Calculated properties

When an ordered monolayer of the carboxylic acid C7H6O2 (R-COOH → RCOO* + ½ H2, R = phenyl) on clean Ti(0001) (3.85 molecules per nm², 2 per cell) is calculated with optB88-vdW on rev-vdW-DF2 geometries (remark: not checked against measurements; r2SCAN+rVV10's magnetism here may be an artefact; noisy by about 0.05 eV), the work function of the surface without the monolayer is 4.58 eV.
When an ordered monolayer of the amine C8H19N (R-NH2 → RNH2*, R = octyl) on unmodified RuO2 (110) surface (3.4 molecules per nm², 2 per cell) is calculated with r2SCAN+rVV10 on rev-vdW-DF2 geometries (remark: not checked against measurements; r2SCAN+rVV10's magnetism here may be an artefact), the work function of the surface without the monolayer is 5.61 eV.
When an ordered monolayer of the phosphonic acid C12H27O3P (R-PO(OH)2 → RPO3H* + ½ H2, R = dodecyl) on bare CoSi2(111), ending in a Si-Co-Si trilayer (4.1 molecules per nm², 2 per cell) is calculated with r2SCAN+rVV10 on rev-vdW-DF2 geometries (remark: not checked against measurements), the work function of the surface without the monolayer is 5.34 eV.
When an ordered monolayer of the thiol C7H8S (R-SH → RS* + ½ H2, R = benzyl) on clean Cu(100) (3.94 molecules per nm², 2 per cell) is calculated with BEEF-vdW on rev-vdW-DF2 geometries (remark: not checked against measurements), the work function of the surface without the monolayer is 4.74 eV.
We ran BEEF-vdW on rev-vdW-DF2 geometries on an ordered monolayer of the phosphonic acid C11H23O3P (R-PO(OH)2 → RPO3H* + ½ H2, R = undec-10-enyl) on bare Ir(111) (5.24 molecules per nm², 1 per cell) (remark: not checked against measurements) and found that its work function of the surface without the monolayer is 5.72 eV.
We ran r2SCAN+rVV10 on rev-vdW-DF2 geometries on an ordered monolayer of the phosphonic acid C11H25O3P (R-PO(OH)2 → RPO3H* + ½ H2, R = undecyl) on bare Al(111) (4.15 molecules per nm², 2 per cell) (remark: not checked against measurements) and found that its work function of the surface without the monolayer is 4.15 eV.